DFT results

Compound; Symmetry; Case; Method; Result
Hf1 Se6 Sn1 Zr1; P312, No. 149; -1.5% (0001) biaxial strain, out-of-plane dimension fixed; r²SCAN+D3(BJ); lowest optical phonon at the zone centre (negative if imaginary) 43.47 cm⁻¹
double perovskite NaLa2TaO6; -; (010) biaxial strain, ε = -0.8%; r²SCAN; "lowest optical phonon at the zone centre (negative if imaginary) 63.98 cm⁻¹; mean electronic relative permittivity 4.208; long-wavelength refractive index (mean over directions) 2.051"
Mg2Pb2SSe3; P3m1; on the lattice of Mg2Hg2SSe3; GGA-PBEsol; lowest optical phonon at the zone centre (negative if imaginary) -36.52 cm⁻¹
Hf1 S1 Se3 Ti1; P3m1, No. 156; at 1.5 GPa; rVV10; lowest optical phonon at the zone centre (negative if imaginary) 30.78 cm⁻¹
ilmenite-type CaSnO3; -; (0001) biaxial strain, ε = +1%; r²SCAN; "lowest optical phonon at the zone centre (negative if imaginary) 156.7 cm⁻¹; mean electronic relative permittivity 3.610; long-wavelength refractive index (mean over directions) 1.900; birefringence (extraordinary less ordinary index) -0.098"
Cd1 Ga2 Se2; R-3m, No. 166; -; GGA-PBEsol; lowest optical phonon at the zone centre (negative if imaginary) 11.22 cm⁻¹
S1 Se2 Sr3; P-3m1, No. 164; uniaxial [1-100] strain of +1%, laterally clamped; r²SCAN; lowest optical phonon at the zone centre (negative if imaginary) 77.54 cm⁻¹
C4 Si3 Ti1; Amm2, No. 38; (001) biaxial strain, ε = +1%; r²SCAN; "lowest optical phonon at the zone centre (negative if imaginary) 203.6 cm⁻¹; mean lattice thermal conductivity at 300 K 129.4 W/(m K); mean lattice thermal conductivity at 300 K with a single isotope of each element 143.1 W/(m K)"